| crystal | method | remark | thermochemical threshold at 0 K [eV] |
|---|---|---|---|
| gas-phase ion-pair formation e⁻ + BMe2Br → BMe2⁺ + Br⁻ + e⁻ | CCSD(T)//ωB97X-D3(BJ) | not checked against measurements | 7.34 |